Computed values

DFT (r2SCAN) run on CoPt3Si8(1 1 0) surface (space group Pm-3m), non-spin-polarized finished: surface energy = 1.2 J/m2